DFT results

Q: What does r²SCAN with semicore states give for a Zn atom (bonded to 4 O at 1.92 to 2.00 Å) in amorphous InGaZnO4 of low density (4.75 g/cm³) (defect-free, quenched sample 4) (remark: such values missed their lab check; a learned potential made the glass)?
A: The ⁶⁷Zn quadrupole coupling constant (C_Q) is -18.9 MHz.

Q: What does HSE06 on r²SCAN geometries give for a Zn atom (bonded to 4 O; 3.14 Å from the defect) at interstitial H (charge +1; as a hydroxyl; nearest metals Zn at 2.3 Å, Ga at 2.5 Å, Zn at 2.5 Å, In at 2.6 Å and Zn at 2.9 Å) in amorphous 1:1:4 indium-gallium-zinc oxide (remark: such values missed their lab check; a learned potential made the glass; includes a lasting rearrangement of the glass)?
A: The ⁶⁷Zn quadrupole coupling constant (C_Q) is 13.2 MHz.

Q: What does r2SCAN meta-GGA give for a Zn atom (bonded to 4 O; 3.35 Å from the defect) at an O vacancy (charge 0; the missing O was bonded to 1 In, 1 Ga and 1 Zn; nearest metals Ga at 1.5 Å, Zn at 1.6 Å, In at 2.2 Å, Zn at 3.3 Å and Zn at 3.4 Å) in amorphous 2:1:2 indium-gallium-zinc oxide (remark: such values missed their lab check; a learned potential made the glass)?
A: The ⁶⁷Zn quadrupole coupling constant (C_Q) is -40.8 MHz and the asymmetry parameter η of the electric field gradient tensor is 0.46.

Q: What does LAK on r²SCAN geometries give for a Zn atom (bonded to 5 O; 3.23 Å from the defect) at interstitial H (charge -1; as H on metal; nearest metals Zn at 1.8 Å, In at 1.9 Å, Zn at 2.0 Å, Zn at 3.0 Å and In at 3.1 Å) in amorphous In-Zn-O with In:Zn = 1:1 (remark: such values missed their lab check; a learned potential made the glass; it may ionize in a larger cell; usually not the lowest form at this charge)?
A: The ⁶⁷Zn quadrupole coupling constant (C_Q) is 11.6 MHz.